DFT results

crystal; symmetry; system; functional; remark; result; lab value
Cd3Be2Se4Te; Imm2; -; SevenNet-l3i5+D3(BJ) (machine-learned potential); without LO-TO splitting; highest zone-center phonon 522 cm⁻¹; -
PdSnS; Pca2₁; -; DFT-PBEsol; without LO-TO splitting; highest zone-center phonon 313 cm⁻¹; -
Zr₃Pt₂Se₁₀; C2/m; -; HSE06+D3(BJ); -; theoretical smallest direct gap 1.075 eV; -
A-type yttrium sesquioxide; P3̄m1; -; DFT-PBEsol; -; theoretical band gap 4.12 eV; Y2O3 (Ia-3): band gap 5.6 eV (approximate)
Ca₂C; Fm3̄m; -; vdW-DF-cx; -; "Poisson's ratio (Hill average) 0.279; longitudinal speed of sound in a polycrystal 6.213 km/s; transverse speed of sound in a polycrystal 3.440 km/s; elastic Debye temperature 419.1 K"; -
CaMnF6; P312; -; MACE-MPA-0 (machine-learned potential); without LO-TO splitting; highest zone-center phonon 536 cm⁻¹; -
KAg₂AsCl₆; R3̄; -; WC; -; volume 28.2 Å³ per atom; -
Sr₃FeNb₂O₉; P3̄m1; -; DFT-PBEsol; -; volume 12.7 Å³ per atom; -
Co4As4Te3Se; R3; on the lattice of Ir4As4Te3Se; DFT-HSE06; -; theoretical band gap 1.03 eV; -
Li₂SrGeSe₄; I4̄2m; under 2 GPa pressure; DFT (LDA); -; volume 21.7 Å³ per atom; -
PbHgS2; P21/m; -; rev-vdW-DF2; -; electron effective mass 0.15 electron masses; -
RuCo₂Ni₂Si₁₀; R3m; under 3 GPa pressure; DFT-r2SCAN; -; volume 12.9 Å³ per atom; -
PdCu4Ni2; P-1; -; SCAN+rVV10; -; density of states within about 0.2 eV of the Fermi level 0.712 states/eV per atom; -
Zr₃CuN; Cmcm; -; PET-MAD-S 1.6 (machine-learned potential); -; lowest optical phonon at the zone centre (negative if imaginary) 88.84 cm⁻¹; -
Ta₇Co; I4/mmm; -; PBEsol+SOC; -; magnetic moment 0.05 μB per atom; -
ilmenite-type ZnGeO3; R-3; +4.5% shear strain between [1-100] and [0001]; DFT-HSE06; -; theoretical band gap 4.39 eV; -
BeZn₅S₄Te₂; R3; -; GW (G0W0@r2SCAN); -; "theoretical smallest direct gap 2.476 eV; median energy of the optical transitions 6.788 eV"; -
V₆Cr₅Al; Immm; -; DFT-PBEsol; -; "density of states within about 0.4 eV of the Fermi level 0.907 states/eV per atom; shear modulus (Hill average) 68.93 GPa; Young's modulus (Hill average) 187.4 GPa; Poisson's ratio (Hill average) 0.359; longitudinal speed of sound in a polycrystal 6.837 km/s; transverse speed of sound in a polycrystal 3.204 km/s"; -
Hg₂Cd₂S₃Se; P4/mmm; -; DFT-PBEsol; -; formation energy -0.28 eV per atom; -
delafossite copper aluminum dioxide; R3̄m; uniaxial strain ∥ [0001]: +2%; r2SCAN0; -; theoretical band gap 4.27 eV; -
Ta₃Mn₂Pd; P4/mmm; -; DFT-HSE06; doubtful: it includes the strain energy of another functional's geometry; formation energy 0.22 eV per atom; -
wurtzite cadmium monosulfide; P6₃mc; uniaxial ε_[11̄00] = +1%, ε⊥ = 0; rSCAN; -; theoretical smallest direct gap 1.392 eV; unstrained CdS (P63mc): band gap 2.42 eV (bulk)
cubic double perovskite Ba₂UZnO₆; -; -; r2SCAN+rVV10; -; volume 14.6 Å³ per atom; -
β-Zn2V2O7; C2/m; +1.8% shear strain between [010] and [100]; DFT-HSE06; doubtful: the cells may differ in a second way, such as a distortion that only some of them made, so their differences needn't come from the stated change; electron effective mass 1.46 electron masses; -
BaScAgSe3; P21/m; +0.8% biaxial strain in the (001) plane; PET-OMat-S (machine-learned potential); -; volume 26.8 Å³ per atom; -
CoAl₃; P6₃/mmc; uniaxial strain ∥ [0001]: +1.5%; DFT-PBEsol; -; volume 13.9 Å³ per atom; -
Ca₂CoPO₆; Fm3̄m; -; DFT-PBEsol; without LO-TO splitting; highest zone-center phonon 843 cm⁻¹; -
SrPd₂GeP; I4mm; -; SevenNet-l3i5 (machine-learned potential); without LO-TO splitting; highest zone-center phonon 233 cm⁻¹; -
TaCo₃; I4/mmm; -; PET-OMat-S (machine-learned potential); -; formation energy -0.20 eV per atom; -
ordered Ta₂.₅Nb₂.₅Mn; Pmmm; -; DFT-PBEsol; -; volume 16.3 Å³ per atom; -
face-centered cubic iridium; -; (110)-plane biaxial strain: -3%; DFT-HSE06; -; "density of states within about 0.2 eV of the Fermi level 0.637 states/eV per atom; mean Fermi velocity 10.54 10⁵ m/s"; -
NbZrInC; P3̄m1; -; DFT-PBEsol; -; lowest optical phonon at the zone centre (negative if imaginary) 66.65 cm⁻¹; -